crystal  space group  system  theory  remark  result
MgSr₅S₆  C2/m  ε_[010] = -2.4%, uniaxial  r2SCAN meta-GGA  -  average volume per atom 25.6 Å³ per atom
B₂S₃  Cmc2₁  ε_[100] = +1%, uniaxial  SevenNet-0 (machine-learned potential)  -  ΔE vs. the undeformed cell 0.462 meV per atom; σ (uniaxial, tension positive) 0.978 GPa
B₄NP₃  P3m1  -  DFT (PBEsol)  -  K0 190 GPa
LuTi2Ga4  I4/mmm  -  DFT (PBEsol)  without LO-TO splitting  ω_max(Γ) 306 cm⁻¹
ZnAuCsTe₂  Cmme  -  SevenNet-0 (machine-learned potential)  without LO-TO splitting  ω_max(Γ) 158 cm⁻¹
IrCoZnGa  F-43m  -  DFT (PBEsol)  -  near-Fermi-level density of states (DOS, window half-width ≈ 0.2 eV) 0.421 states/eV per atom; average vF 5.359 10⁵ m/s; isotropic shear modulus μ (Hill approximation) 85.84 GPa; isotropic Young's modulus in the Voigt–Reuss–Hill (VRH) scheme 227.6 GPa; elastic stiffness constant C11 293.6 GPa; elastic stiffness constant C12 180.3 GPa
TlAs  P4/nmm  -  rev-vdW-DF2  -  average volume per atom 25.7 Å³ per atom
IrBaBr₆  R3̄m  -  HSE06 hybrid DFT  -  computed bandgap energy 0.00 eV